Simulation summary

Formula  Space group  System  Method  Density of states within about 0.4 eV of the Fermi energy [states/eV per atom]
rhombohedral Bi  R-3m  Sr substituting for Bi, 1 in 32  optB88-vdW  0.284